When AgPtGa8 (C222) is calculated with DFT (PBEsol) (remark: doubtful: the cell and its end members may not have kept one structure), the formation energy referenced to the Ccce phases of PtGa4 and AgGa4 is 3.830 meV per atom.